Within harmonic transition-state theory on r2SCAN+rVV10//rev-vdW-DF2, cyclo[CH(SiI3)CHCHCHCH](ads) → cyclo[CH(SiI2)CHCHCHCH](ads) + I(ads) on Ni/Si-terminated NiSi(010), axes ordered b < a < c (remark: the same calculation in rev-vdW-DF2 missed its lab check on barriers) is found to have a log10 of the forward rate constant in s⁻¹ (200 °C) of 7.4, a log10 of the forward rate constant in s⁻¹ (300 °C) of 8.3, a log10 of the forward rate constant in s⁻¹ (400 °C) of 9.0 and a log10 of the reaction probability per collision from the gas (300 °C) of 0.0. Within harmonic transition-state theory on r2SCAN+rVV10//rev-vdW-DF2, the reaction Al(N(CH3)2)* → Al* + N(CH3)2* on Al/Rh-terminated RhAl(110) precovered with 4.0 Cl per nm² (supercell area of 1.01 nm²) (remark: the same calculation in rev-vdW-DF2 missed its lab check on clean surfaces' barriers; the barrier may be too high, as the path starts above the reactants' lowest state; the layer rearranges into a higher form than its reference, and a lower one may exist) is found to have a log10 of the forward rate constant in s⁻¹ (200 °C) of -8.4, a log10 of the forward rate constant in s⁻¹ (300 °C) of -4.9 and a log10 of the forward rate constant in s⁻¹ (400 °C) of -2.4. Within harmonic transition-state theory on optB88-vdW//rev-vdW-DF2, the elementary step PF3* + * → PF2* + F* on Mo5Si3(110) with Si termination (remark: the same calculation in rev-vdW-DF2 missed its lab check on barriers) is found to have a log10 of the forward rate constant in s⁻¹ (200 °C) of 3.4, a log10 of the forward rate constant in s⁻¹ (300 °C) of 5.0, a log10 of the forward rate constant in s⁻¹ (400 °C) of 6.1, a log10 of the backward rate constant in s⁻¹ (300 °C, per site at unit coverages) of -4.3 and a log10 of the reaction probability per collision from the gas (300 °C) of -1.5. Within harmonic transition-state theory on r2SCAN+rVV10//rev-vdW-DF2, the reaction H2O2* → OOH* + H* on Rh(111) precovered with 3.0 CH2CHCH2 per nm² (1.01 nm² cell) (remark: the same calculation in rev-vdW-DF2 missed its lab check on clean surfaces' barriers; the slab's lower magnetic state isn't used; may be too fast, as any rise to the separated fragments isn't counted; a reactant or product has no intact minimum) is found to have a log10 of the forward rate constant in s⁻¹ (200 °C) of 9.0, a log10 of the forward rate constant in s⁻¹ (300 °C) of 9.6 and a log10 of the forward rate constant in s⁻¹ (400 °C) of 10.1. Within harmonic transition-state theory on RPBE//rev-vdW-DF2, the reaction Ta(NH2)(Cp)* + H* → Ta(NH2)* + CpH* on N-terminated ε-TaN(10-11) (remark: the surface itself rearranges; a much lower path may exist; the path's real top is probably higher; only an estimate, as no saddle converged) is found to have a log10 of the forward rate constant in s⁻¹ (200 °C, per site at unit coverages) of -18.4, a log10 of the forward rate constant in s⁻¹ (300 °C, per site at unit coverages) of -12.8, a log10 of the forward rate constant in s⁻¹ (400 °C, per site at unit coverages) of -8.9 and a log10 of the backward rate constant in s⁻¹ (300 °C, per site at unit coverages) of 2.6. Within harmonic transition-state theory on r2SCAN+rVV10//rev-vdW-DF2, the reaction H2* → 2 H* on Al-terminated θ-CuAl2(001) precovered with 4.8 N(CH3)2 per nm² (supercell area of 1.46 nm²) (remark: the same calculation in rev-vdW-DF2 missed its lab check on clean surfaces' barriers; the surface itself rearranges; the search may have missed a lower arrangement of the layer) is found to have a log10 of the forward rate constant in s⁻¹ (200 °C) of 2.0, a log10 of the forward rate constant in s⁻¹ (300 °C) of 3.3, a log10 of the forward rate constant in s⁻¹ (400 °C) of 4.3, a log10 of the backward rate constant in s⁻¹ (300 °C, per site at unit coverages) of 5.8 and a log10 of the reaction probability per collision from the gas (300 °C, if the layer doesn't block it) of -8.7. Within harmonic transition-state theory on RPBE//rev-vdW-DF2, the elementary step CH3OH* → CH2OH* + H* on the Ru(0001) surface precovered by 1.9 chd nm⁻² (1.59 nm² cell, chd: 1,3-cyclohexadiene) (remark: the reactant is unbound in this method, so this means little) is found to have a log10 of the forward rate constant in s⁻¹ (200 °C) of 2.8, a log10 of the forward rate constant in s⁻¹ (300 °C) of 4.4 and a log10 of the forward rate constant in s⁻¹ (400 °C) of 5.5. Within harmonic transition-state theory on r2SCAN+rVV10//rev-vdW-DF2, the reaction N2H4* → 2 NH2* on Ir(211) precovered with 1.8 CH2CHCH2 per nm² (1.09 nm² cell) (remark: the same calculation in rev-vdW-DF2 missed its lab check on clean surfaces' barriers) is found to have a log10 of the forward rate constant in s⁻¹ (200 °C) of 10.3, a log10 of the forward rate constant in s⁻¹ (300 °C) of 10.9, a log10 of the forward rate constant in s⁻¹ (400 °C) of 11.3 and a log10 of the backward rate constant in s⁻¹ (300 °C, per site at unit coverages) of -12.4. Within harmonic transition-state theory on r2SCAN+rVV10//rev-vdW-DF2, the elementary step *HCHO → *HCO + *H on the Si/Ti-terminated (131) facet of TiSi2 (C54 structure, a < b < c) (remark: the same calculation in rev-vdW-DF2 missed its lab check on barriers) is found to have a log10 of the forward rate constant in s⁻¹ (200 °C) of 5.5, a log10 of the forward rate constant in s⁻¹ (300 °C) of 6.8, a log10 of the forward rate constant in s⁻¹ (400 °C) of 7.7, a log10 of the backward rate constant in s⁻¹ (300 °C, per site at unit coverages) of 7.0 and a log10 of the reaction probability per collision from the gas (300 °C) of 0.0. (CH3)2NNH2(ads) → CH3N(CH2)NH2(ads) + H(ads) on Mo(110) at an O precoverage of 10.7 nm⁻² (supercell area of 1.12 nm²) was studied in harmonic transition-state theory on r2SCAN+rVV10//rev-vdW-DF2 (remark: the same calculation in rev-vdW-DF2 missed its lab check on clean surfaces' barriers; the layer rearranges into a higher form than its reference, and a lower one may exist; the layer has a lower arrangement that the search missed; the barrier may be too high, as the path starts above the reactants' lowest state; may be too fast, as any rise to the separated fragments isn't counted), where its log10 of the forward rate constant in s⁻¹ (200 °C) equals -3.0, its log10 of the forward rate constant in s⁻¹ (300 °C) equals -0.2 and its log10 of the forward rate constant in s⁻¹ (400 °C) equals 1.7. the reaction Zr(CH3)Cp2* → ZrCp2* + CH3* on Si-terminated ZrSi2(021) (axes c < a < b) was studied in harmonic transition-state theory on r2SCAN+rVV10//rev-vdW-DF2 (remark: the same calculation in rev-vdW-DF2 missed its lab check on barriers), where its log10 of the forward rate constant in s⁻¹ (200 °C) equals 5.9, its log10 of the forward rate constant in s⁻¹ (300 °C) equals 7.1, its log10 of the forward rate constant in s⁻¹ (400 °C) equals 8.0 and its log10 of the backward rate constant in s⁻¹ (300 °C, per site at unit coverages) equals -3.6. Within harmonic transition-state theory on rev-vdW-DF2, the reaction Ru(Me-amd)2* + H* → Ru(Me-amd)* + HMe-amd* on Al/Ru-terminated RuAl(110) (HMe-amd: N,N'-dimethylacetamidine, Me-amd: N,N'-dimethylacetamidinate) (remark: this method missed its lab check on barriers; the saddle is only one stage's, and another may be higher; the barrier may be far too high, as the path may not begin at the reactant's lowest pose; DFT didn't follow the whole path) is found to have a log10 of the forward rate constant in s⁻¹ (200 °C, per site at unit coverages) of -10.8, a log10 of the forward rate constant in s⁻¹ (300 °C, per site at unit coverages) of -6.5, a log10 of the forward rate constant in s⁻¹ (400 °C, per site at unit coverages) of -3.5 and a log10 of the backward rate constant in s⁻¹ (300 °C, per site at unit coverages) of 0.0. the splitting of surface-bound SiClF3 into adsorbed SiF3 and one chlorine adatom on the silicon-terminated (112) face of tetragonal WSi2 precovered with 9.6 fluorine atoms per square nanometer (supercell area of 1.24 nm²) was studied in harmonic transition-state theory on optB88-vdW//rev-vdW-DF2 (remark: the same calculation in rev-vdW-DF2 missed its lab check on clean surfaces' barriers; the surface itself rearranges; the barrier may be too high, as the path starts above the reactants' lowest state; the layer rearranges into a higher form than its reference, and a lower one may exist; may include a further rebuilding of the surface), where its log10 of the forward rate constant in s⁻¹ (200 °C) equals -11.2, its log10 of the forward rate constant in s⁻¹ (300 °C) equals -7.2 and its log10 of the forward rate constant in s⁻¹ (400 °C) equals -4.4. Within harmonic transition-state theory on RPBE//rev-vdW-DF2, the reaction Al(CH3)3* → Al(CH3)2* + CH3* on Al/Co-terminated CoAl(110) precovered with 6.6 Cl per nm² (supercell area of 0.91 nm²) (remark: the saddle has no imaginary mode on a rigid slab; the layer rearranges into a higher form than its reference, and a lower one may exist; DFT didn't follow the whole path; the reactant is unbound in this method, so this means little) is found to have a log10 of the forward rate constant in s⁻¹ (200 °C) of -1.9, a log10 of the forward rate constant in s⁻¹ (300 °C) of 0.3 and a log10 of the forward rate constant in s⁻¹ (400 °C) of 1.8. Within harmonic transition-state theory on RPBE//rev-vdW-DF2, the dissociation of adsorbed CH2CC into adsorbed CHCC and H on the Si/Ti-terminated Ti5Si3(0001) surface (remark: the program warned about an electronic state) is found to have a log10 of the forward rate constant in s⁻¹ (200 °C) of 2.7, a log10 of the forward rate constant in s⁻¹ (300 °C) of 4.5, a log10 of the forward rate constant in s⁻¹ (400 °C) of 5.7 and a log10 of the backward rate constant in s⁻¹ (300 °C, per site at unit coverages) of -4.4. the dissociation HfBr* → Hf* + Br* on Hf/N-terminated HfN(100) was studied in harmonic transition-state theory on rev-vdW-DF2 (remark: this method missed its lab check on barriers), where its log10 of the forward rate constant in s⁻¹ (200 °C) equals 5.8, its log10 of the forward rate constant in s⁻¹ (300 °C) equals 6.9, its log10 of the forward rate constant in s⁻¹ (400 °C) equals 7.7 and its log10 of the backward rate constant in s⁻¹ (300 °C, per site at unit coverages) equals 11.5.